Simulation summary

r²SCAN run on Na₂ZnSiS₄ [I4̄, #82] finished: magnetic moment = 0.00 μB per atom
r²SCAN run on Ti₂ReCo [Fm3̄m, #225] finished: magnetic moment = 0.00 μB per atom
r²SCAN run on chrysoberyl (beryllium aluminum oxide) finished: magnetic moment = 0.00 μB per atom
GGA-PBEsol run on ordered Zr₀.₅Ti₀.₅Al₃ [P4/mmm, #123] finished: magnetic moment = 0.00 μB per atom
r²SCAN run on Mg₄As₂O₉ [P3̄c1, #165] finished: magnetic moment = 0.00 μB per atom
r²SCAN run on Hf2SiB [I41md] finished: magnetic moment = 0.00 μB per atom
r²SCAN run on Ti3AlN [Pm-3m] finished: magnetic moment = 0.00 μB per atom
r²SCAN run on ZnGa₆GeP₈ [P4̄2m, #111] finished: magnetic moment = 0.00 μB per atom
r²SCAN run on Laves phase Ti₂Ni₃Si finished: magnetic moment = 0.27 μB per atom
GGA-PBEsol run on YB₂C₄ [Cmcm, #63] finished: magnetic moment = 0.00 μB per atom
r²SCAN run on KY4CoNi2C9 [Pmn21] finished: magnetic moment = 0.00 μB per atom
r²SCAN+rVV10 run on Tl6PbCd9Te6F14 [I-4m2] finished: magnetic moment = 0.00 μB per atom
r²SCAN run on BaCuAlSi₂S₇ [P3₁, #144] finished: magnetic moment = 0.00 μB per atom
r²SCAN run on NaPaN2 [R-3m] finished: magnetic moment = 0.00 μB per atom
r²SCAN run on InZr₂SbTe₂ [P4̄m2, #115] finished: magnetic moment = 0.00 μB per atom
r²SCAN+rVV10 run on In₂ClF [Pmc2₁, #26] finished: magnetic moment = 0.00 μB per atom
r²SCAN run on NaLiSi4N6 [P31] finished: magnetic moment = 0.00 μB per atom
r²SCAN run on tetragonal SrCuO₂ finished: magnetic moment = 0.00 μB per atom
r²SCAN run on Re₂₀Zn₃Al₇ [P4/mmm, #123] finished: magnetic moment = 0.00 μB per atom
r²SCAN run on Ti5Re2B6 [Cmmm] finished: magnetic moment = 0.00 μB per atom
r²SCAN run on TiCrB₃ [Cmcm, #63] finished: magnetic moment = 0.00 μB per atom
r²SCAN run on TmNi2RuBe2 [Cmmm] (remark: 4f moments left out) finished: magnetic moment = 0.00 μB per atom
r²SCANh run on CsK₃SnGe₈ [I4mm, #107] finished: magnetic moment = 0.00 μB per atom
r²SCAN run on Sc₆ON₂ [P3̄m1, #164] finished: magnetic moment = 0.00 μB per atom